According to r2SCAN+rVV10, an m-HfO2 (-111) slab in vacuum (P21/c, 5 cation layers) (clean film held at -3% biaxial lattice strain) (remark: the same calculation in HSE06 missed its lab check; the k-mesh can miss a band edge) has an IE from the bulk valence band edge (two-face mean) of 7.65 eV. At the one-shot HSE06 on r2SCAN+rVV10 orbitals and geometries level, an m-Hf0.5Zr0.5O2 (-111) slab in vacuum (P21/c, 3 cation layers) (Hf planes alternating with Zr planes, no capping or adsorbates) (remark: not checked against measurements; the k-mesh can miss a band edge) shows an average ionization potential of the two surfaces of 7.59 eV, a χ (mean of both faces) of 2.22 eV and a calculated band gap (counting any surface states) of 5.37 eV. According to one-shot HSE06 on r2SCAN+rVV10 orbitals and geometries, a free-standing (110) film of 8 cation layers cut from polar orthorhombic (Pca21) ZrO2 (polar axis c, with 3 H2O taken up on each face per 37 Å² cell) (remark: not checked against measurements; sensitive to the arrangement of H; the k-mesh can miss a band edge) has an average ionization potential of the two surfaces of 6.67 eV, a χ (mean of both faces) of 0.91 eV and a calculated band gap (counting any surface states) of 5.75 eV.